Calculations on a (11-20) film of GeHgS (thickness of about 9 Å, with substitution of the outermost Ge by Pb) with DFT (PBEsol) yield an electron affinity of 3.59 eV. With TM, we obtain for TiMoSeTe3 in P3m1 a density of states within about 0.4 eV of the Fermi level of 0.436 states/eV per atom. Calculations on a (11-20) slab of BaCdOPo in P6<sub>3</sub>mc (film thickness 6.7 Å) with r2SCAN+D4 yield an ionization energy of 4.74 eV. Calculations on a (100) slab of intermetallic Y<sub>4</sub>Ru<sub>3</sub>Ni in I4/mmm (film thickness 7.1 Å) with HISS (remark: doubtful) yield a density of states within about 0.2 eV of the Fermi level of 0.735 states/eV per atom. Calculations on Cu<sub>4</sub>Ge<sub>2</sub>Se<sub>3</sub>Te<sub>3</sub> in P1 with HLE16 yield a hole mass (harmonic mean over directions) of 0.287 m_e and a median energy of the optical transitions of 2.444 eV. Calculations on intermetallic Ca<sub>2</sub>Ir<sub>4</sub>ZnGa<sub>3</sub> in P-4m2 with rSCAN yield a density of states within about 0.4 eV of the Fermi level of 0.358 states/eV per atom. Calculations on F substituting for O in Sr3CaIrO6 in R-3c (1 in 24) with MS0 yield a net spin moment of the cell of 3 μB and a largest spin moment on one atom of 0.603 μB. With r2SCAN+D3(BJ)-ATM, we obtain for calcium zinc fluoride (CaZn<sub>3</sub>F<sub>8</sub>) in Cm a calculated widest gap near the Fermi level of 4.650 eV and a calculated gap between filled and empty levels of 4.650 eV. Calculations on a (10-10) slab of intermetallic Rh<sub>2</sub>NiIn<sub>3</sub> in P-3m1 (film thickness 7.8 Å) with r2SCAN meta-GGA yield a work function of 4.45 eV. With DFT (PBEsol), we obtain for In at the Pb position (In<sub>Pb</sub>) in rubidium lead telluride (Rb<sub>2</sub>PbTe<sub>2</sub>) in Ibam (sublattice concentration 1/6) a calculated widest gap near the Fermi level of 0.682 eV and a calculated gap between filled and empty levels of 0.043 eV. With DFT (PBEsol), we obtain for the (100) surface of SrScP in P4/nmm (16.6 Å film) a work function of 3.15 eV. Calculations on the (100) surface of AgAlO2 in Pna21 (5.3 Å film) with HISS+SOC yield an ionization energy of 6.69 eV. Calculations on Sr2CaO3 in P-3m1 with SevenNet-l3i5+D3(BJ) (machine-learned potential) yield an elastic constant C44 of 66.25 GPa, a Poisson's ratio (Hill average) of 0.230, a longitudinal speed of sound in a polycrystal of 6.124 km/s, a transverse speed of sound in a polycrystal of 3.627 km/s and an elastic Debye temperature of 474.7 K. Calculations on a sheet of BSe in R3m (2L) with TASK yield an ionization energy of 5.41 eV. With HSE06 hybrid DFT, we obtain for AgBa<sub>4</sub>Cu<sub>3</sub>Sb<sub>4</sub>Sr<sub>4</sub> in P-43m a median energy of the optical transitions of 1.208 eV. Calculations on intermetallic TaNbAu in Ima2 with r2SCAN meta-GGA yield a density of states within about 0.4 eV of the Fermi level of 0.843 states/eV per atom and an energy of mixing from Nb2Au and Ta2Au in the I4/mcm structure of 0.800 meV/atom.